an SnS-type monolayer of Pb2SSe (Pb and S above, Pb and Se below), uniform polarization reversal at fixed lattice | HSE06 on r2SCAN+rVV10 geometries (remark: not checked against measurements; not at this method's own saddle) | FE switching barrier height 2.00 meV per 4-atom cell
amorphous oxide of Ga and Zn in the atomic ratio 1:2, O atom (bonded to 1 Ga and 3 Zn; to 1 Ga and 2 Zn without the defect; 3.91 Å from the defect) at an O vacancy (charge +2; the missing O was bonded to 1 Ga and 2 Zn; nearest metals Zn at 1.9 Å, Ga at 2.2 Å, Zn at 2.6 Å, Ga at 3.2 Å and Ga at 3.9 Å) | r2SCAN (remark: not checked against measurements; a learned potential made the glass; includes a lasting rearrangement of the glass; without the cell's charged background, about 0.2 eV higher per unit of positive charge; with the core hole its sign may differ) | initial-state chemical shift of the O 1s binding energy from its mean in the defect-free film 0.04 eV | initial-state O 1s core-level binding energy shift relative to the same atom in the defect-free structure 0.15 eV
wurtzite AlN (space group P63mc), Zr on the Al site complexed with Y on the Al site, charge -1, spin 1, about Cs symmetry, nucleus: Al with 4 N at 1.86 to 1.89 Å, 2.91 Å from the atom with the most spin, mean of 2 alike | HSE06 (remark: sensitive to the k-mesh) | spin density integrated over the atom's Voronoi cell 0.061 electrons | integrated s spin density inside the atomic PAW sphere 0.001 electrons | integrated p spin density inside the atomic PAW sphere 0.004 electrons | d-projected spin magnetization within the atom's PAW sphere 0.010 electrons
gas-phase protolysis Ir(EtCp)(CO)2 + HI → IrI(CO)2 + EtCpH, EtCpH: 1-ethylcyclopentadiene | ωB97M-V//ωB97X-D3(BJ) | Eckart tunneling correction factor for the highest transition state at 100 °C 1.7 | Eckart tunneling correction factor for the highest transition state at 200 °C 1.4 | Eckart tunneling correction factor for the highest transition state at 300 °C 1.3 | Eckart tunneling correction factor for the highest transition state at 400 °C 1.2
H2O on Mo(110) in the presence of preadsorbed acac (2.3 ligands/nm²), 1.75 nm² cell, acac: acetylacetonate | r2SCAN+rVV10//rev-vdW-DF2 (remark: the same calculation in rev-vdW-DF2 missed its lab check on clean surfaces; the layer has a lower arrangement that the search missed) | ΔE_ads (negative for stable adsorption) -0.97 eV
reaction CHCHCCHCH* + O* → CHCHCCHC* + OH* on the Ir(100) surface | rev-vdW-DF2 | transition-state C–H bond length for the bond being broken 1.42 angstrom | H–O distance in the transition state, forming bond 1.22 angstrom | rigid-slab imaginary frequency at the first-order saddle point, given as a positive number 1432 1/cm | net QTAIM charge on the adsorbate in the transition state -1.22 e | change in forward activation energy on including zero-point energy -0.14 eV
Si-Ge bond oxidation by H2O2 + NH3 in water (SiGe, cluster model SiH3-GeH3), +3 explicit H2O, [preassociated etchant] = 1 M, stepwise oxidation | ωB97M-V/SMD//B3LYP-D4 (remark: this method missed its lab check; ωB97M-V's barriers for Ge and SiGe are far above those from measured etch rates) | gas-phase electronic energy term in the Gibbs free energy barrier ΔG‡ at 25 °C 56.8 kJ/mol | continuum solvation contribution to the Gibbs energy of activation at 25 °C -29.8 kJ/mol | ΔZPVE term in ΔG‡ (25 °C) 6.0 kJ/mol | thermal enthalpy correction to ΔG‡ (excluding ZPE) at 25 °C 0.4 kJ/mol | entropy correction (-TΔS) to the Gibbs activation energy at 25 °C 48.9 kJ/mol
a free-standing (101) film of 6 cation layers cut from anatase (I41/amd) TiO2, 2×1 cell, bare, doped with 1 Ce for Ti per 39 Å² cell, dopants in the second cation layer | PBEsol on r2SCAN+rVV10 geometries (remark: the same calculation in r2SCAN+rVV10 missed its lab check) | E(Ce at site) − E(Ce at mid-film), negative if favorable -0.080 eV per Ce
zincblende BAs, interstitial Co, in the most stable geometry along its diffusion pathway | HSE06 (remark: not checked against measurements) | relaxation volume in charge state 0 8.0 Å3
WHBr4 + H2 → WH2Br3 + HBr (gas-phase protonolysis) | ωB97M-V//ωB97X-D3(BJ) (remark: this method missed its lab check on transition metals' reaction enthalpies; strong spin-orbit coupling is left out) | 298 K reaction enthalpy 62.4 kJ/mol | reaction Gibbs energy ΔrG at 100 °C and 1 bar 46.2 kJ/mol | reaction Gibbs energy ΔrG at 200 °C and 1 bar 41.7 kJ/mol | reaction Gibbs energy ΔrG at 300 °C and 1 bar 37.2 kJ/mol | reaction Gibbs energy ΔrG at 400 °C and 1 bar 32.8 kJ/mol
a-SiOₓ (x = 1.75, Si40O70 model), reaction Si-O + H2 → Si-H + H-O of one molecule with one Si-O bond, one bond chosen as representative, 1.61 Å long, coordination 4 O at the attacked Si and 2 Si at the leaving O, angle at that O 123° | PBE0-D3(BJ) on r2SCAN+rVV10 geometries (remark: the glass is a bond-switching model; the highest of 2 saddles) | calculated HOMO–LUMO gap of the transition-state cell at Γ 6.35 eV
bare Cu(111), surface Cu atom (bonded to H and 9 Cu; 0.1 Å above the adsorbate-free surface's top heavy atom; one of 3 alike) beside the adsorbed product of the step H2O → OH* + H* (H2O dissociates at a bond to H), coverage 1.14 per nm² | r2SCAN on r2SCAN+rVV10 geometries (remark: the product may have lower forms) | initial-state Bader charge of Cu (no core hole) 0.07 e | Bader charge on Cu in the core-hole state, including the charge of the hole 0.56 e
ordered In0.75Al0.25As (space group P-43m), Rh on the In site, chemically ordered alloy | HSE06 (remark: spin-orbit coupling matters here, and is left out; less sure for a partly filled d or f shell) | (0/1+) CTL above the VBM 0.31 eV | donor ionization energy (0/1+) 0.73 eV | acceptor ionization energy (1-/0) 0.87 eV | (1-/0) CTL below the CBM 0.17 eV
vacuum-separated HfO2 (001) slab containing 6 cation layers and constructed from the monoclinic structure (space group P21/c), 2×1, bare, 1 Y for Hf and 1 interstitial H per cell (53 Å²), dopants in the topmost cation layer | PBEsol on r2SCAN+rVV10 geometries (remark: not checked against measurements) | ΔE_sol for host + bixbyite Y2O3 + H2O → doped host + monoclinic HfO2 -1.638 eV per Y | doping-induced change in the vacuum level difference (dopant-side surface minus opposite surface) -0.63 eV
adsorbed NH2NH on Rh(111) (cyclopentadienyl precoverage 1.9 nm⁻²), surface cell area 1.57 nm² | RPBE//rev-vdW-DF2 (remark: the same calculation in rev-vdW-DF2 missed its lab check on clean surfaces; the clean surface's cell may differ in width) | change in adsorption energy relative to the clean surface (positive = weaker binding) 0.41 eV
the aqueous cleavage of the Si-O bond of Si(OSiH3)(OH)2-OSiH3 (a cluster model of SiO2) by OH⁻, 2 further explicit waters, etchant at 1 mol/L, associative path | ωB97M-V/C-PCM//B3LYP-D4 (remark: this method missed its lab check) | Gibbs energy of activation at 25 °C taken as the largest increase from the reactants or any preceding minimum 50.1 kJ/mol | common logarithm of the transition-state theory (TST) rate per bond per second in 1 molar etchant at 25 °C 4.0
single Co impurity in phosphosilicate glass at 1 P : 8 Si, total charge +1, EF halfway between the band edges, sample mean over cells with the metal at each cell's lowest-energy site | HSE06 on r2SCAN geometries (remark: not checked against measurements; the glass is a bond-switching model) | E_sol vs. isolated Co atom -2.32 eV
zinc-blende InP (space group F-43m), Na on In's site, charge -1, spin 1/2, about C3v symmetry, nucleus: P with 4 In at 2.56 Å, 3.86 Å from the atom with the most spin, mean of 3 alike | HSE06 (remark: the isotropic part lacks core polarization) | ³¹P Fermi contact hyperfine constant 28.4 MHz | ³¹P anisotropic hyperfine coupling constant b (A∥ = a + 2b) 18.6 MHz
single Ge vacancy in the near-interface region of Al2O3 on (001)-oriented Ge, Al2O3/Ge(001) interface 1 at the upper face of the Ge, 3.3 Å deep in Ge, site with Ge coordination number 4 | r2SCAN (remark: one site in one model; the defect moves or rebonds away from this site; its rebonding leaves an atom further out short of a bond; not converged with the cell's size; a charge may be bound only by the small cell; the same calculation in HSE06 missed its lab check) | spacing of the (q/q−1) and (q+1/q) charge transition levels, U_eff = ε(q/q−1) − ε(q+1/q), at q = -2 0.29 eV
hydroxylated α-cristobalite SiO2(101) (single silanols, 4.9 OH/nm²), band of the symmetric Si-C stretch of CH3 bonded to Si (mixed with the symmetric Si-O stretch of O bonded to two Si; one mode per cell) at the reacting site before the step O-SiMe3* + ZrCp(NMe2)3 → O-Zr(C5H5)(NMe2)2* + SiMe3(NMe2) (earlier: SiMe3(NMe2) binds at O-H and loses NMe2 as HNMe2), cell area 1.6 nm² | rev-vdW-DF2 | mean bond distance of the stretching bonds 1.871 angstrom
a free-standing (101) film of 8 cation layers cut from polar orthorhombic (Pca21) Hf0.5Zr0.5O2, polar axis c, Hf and Zr in alternate planes, with 4 H2O taken up on each face and 1 × (H⁺ taken off on the positive face and H⁺ added on the negative face) per 37 Å² cell | r2SCAN on r2SCAN+rVV10 geometries (remark: not checked against measurements; the bare film is only metastable) | total adsorption energy E_ads of H2O per cell, referenced to the clean film (negative = exothermic) -11.199 eV
oxygen vacancy near the interface of (1-100)-oriented GaN with SiO2, 0.7 Å into the amorphous SiO2 from interface 1, total charge +2, reaction: H in the O vacancy + H on a nearby anion → the vacancy + H2 | HSE06 (remark: one path at one site in one model; the H2 is bound to the site; not checked against measurements) | energy barrier from the initial state to the transition state 0.46 eV | barrier height for the reverse reaction 0.62 eV | ΔE_rxn -0.16 eV
amorphous oxide of Ga and Zn in the atomic ratio 2:1, O atom (of a hydroxyl; neighbours Ga at 1.84 Å (which has 4 O), Zn at 2.00 Å (4 O); H at 0.973 Å; 0.97 Å from the defect) at interstitial H (charge +1; as a hydroxyl; nearest metals Ga at 2.5 Å, Zn at 2.6 Å, Ga at 3.2 Å, Zn at 3.3 Å and Ga at 3.3 Å) | HSE06 ΔSCF on r2SCAN geometries (remark: a learned potential made the glass; includes a lasting rearrangement of the glass; without the cell's charged background, about 0.2 eV higher per unit of positive charge) | XPS chemical shift ΔEb of the O 1s level relative to its mean in the defect-free film 1.52 eV
bromellite (BeO), Pb on the Be site | r2SCAN with HSE06 band edges (remark: not converged with the cell's size; spin-orbit coupling matters here, and is left out; an unsure finite-size correction; the host's gap may be too narrow) | (4-/2-) CTL above the VBM 8.87 eV | (4-/2-) CTL below the CBM 0.70 eV